Simulation summary

[harmonic transition-state theory on optB88-vdW//rev-vdW-DF2] *HCOOH → *COOH + *H on Mo(110) predosed with oxygen to 10.7 atoms nm⁻², surface cell area 1.12 nm² (remark: the same calculation in rev-vdW-DF2 missed its lab check on clean surfaces' barriers; the layer has a lower arrangement that the search missed; the barrier may be far too high, as the path may not begin at the reactant's lowest pose; counts from the reactant's rearranged layer; the top may be too high, as its layer is in a higher form than the reactant's; any barrier to entering the layer is left out): log10 of the reaction probability per collision from the gas (300 °C, if the layer doesn't block it) = -1.5